Calculated properties

Calculations on monoclinic Ca5As8 (C2/m) with DFT-r2SCAN yield a magnetic moment of 0.00 μB per atom.
Calculations on orthorhombic CsVF5 (Pnma) with r²SCAN+U yield a magnetic moment of 0.00 μB per atom.
Calculations on orthorhombic YMo2N5 (Cmm2) with DFT-r2SCAN yield a magnetic moment of 0.00 μB per atom.
Calculations on orthorhombic Li2FeF4 (Cmmm) with r²SCAN+U yield a magnetic moment of 0.00 μB per atom.
Calculations on orthorhombic Sr2Mg3O5 (Immm) with DFT-r2SCAN yield a magnetic moment of 0.00 μB per atom.
Calculations on tetragonal Mn3SiSe5 (I-4m2) with r²SCAN+rVV10 yield a magnetic moment of 0.00 μB per atom.
With r²SCAN+rVV10, we obtain for tetragonal Cd4AsPBr2 (I-42m) a magnetic moment of 0.00 μB per atom.
Calculations on monoclinic CuAuSe (C2/c) with r²SCAN+rVV10 yield a magnetic moment of 0.00 μB per atom.
With DFT-r2SCAN, we obtain for hexagonal ZnMoN2 (P63/mmc) a magnetic moment of 0.00 μB per atom.
Calculations on orthorhombic BiPtO4 (Pbcn) with r²SCAN+rVV10 yield a magnetic moment of 0.00 μB per atom.
With DFT-r2SCAN, we obtain for cubic MnOs (Pm-3m) (remark: the magnetic order is undecided) a magnetic moment of 1.51 μB per atom.
With DFT-r2SCAN, we obtain for omega-phase titanium (remark: the magnetic order is undecided) a magnetic moment of 0.07 μB per atom.
With DFT-r2SCAN, we obtain for rhombohedral Mn2AlC (R-3m) a magnetic moment of 0.00 μB per atom.
With r²SCAN+U, we obtain for monoclinic BaCoInO4 (P21) a magnetic moment of 0.00 μB per atom.
With r²SCAN+rVV10, we obtain for monoclinic YMnTe3 (C2/m) (remark: the magnetic order is undecided) a magnetic moment of 0.00 μB per atom.
Calculations on rhombohedral CoZn (R-3m) with DFT-r2SCAN yield a magnetic moment of 0.88 μB per atom.
With DFT-r2SCAN, we obtain for orthorhombic GeRu2O5 (Cmc21) a magnetic moment of 0.03 μB per atom.
Calculations on trigonal Nb4Mn6CoSi (P-3m1) with DFT-r2SCAN yield a magnetic moment of 0.00 μB per atom.
Calculations on WTc2O6 (P42/mnm) with r²SCAN+U yield a magnetic moment of 0.00 μB per atom.
With DFT-HSE06, we obtain for tetragonal Ag4O(SeO4) (I-4) a magnetic moment of 0.00 μB per atom.
Calculations on orthorhombic AlVBO4 (Pnma) with r²SCAN+U yield a magnetic moment of 0.00 μB per atom.
Calculations on triclinic Ta2CO7 (P-1) with r²SCAN+rVV10 yield a magnetic moment of 0.00 μB per atom.
With DFT-r2SCAN, we obtain for monoclinic LaMgNiN3 (Cm) a magnetic moment of 0.17 μB per atom.
With r²SCAN+rVV10, we obtain for CaMgC (Pnma) a magnetic moment of 0.00 μB per atom.
With r²SCAN+rVV10, we obtain for tetragonal Pb2TiO4 (P4/nmm) a magnetic moment of 0.03 μB per atom.
Calculations on TaFeAl2 (C2/m) with DFT-r2SCAN yield a magnetic moment of 0.04 μB per atom.
With DFT-r2SCAN, we obtain for hexagonal Cu6Sn (P63/m) a magnetic moment of 0.00 μB per atom.
Calculations on monoclinic Ti2O3(NO3)2 (C2/m) with r²SCAN+U+rVV10 yield a magnetic moment of 0.00 μB per atom.
With r²SCAN+rVV10, we obtain for VPt2Sb3 (P63/mmc) a magnetic moment of 0.00 μB per atom.
Calculations on BaP (P-62m) with r²SCAN+rVV10 yield a magnetic moment of 0.00 μB per atom.
With r²SCAN+rVV10, we obtain for orthorhombic Ga3S4 (Cmcm) a magnetic moment of 0.00 μB per atom.
Calculations on cubic TiMoMn2 (Fm-3m) with DFT-r2SCAN yield a magnetic moment of 0.00 μB per atom.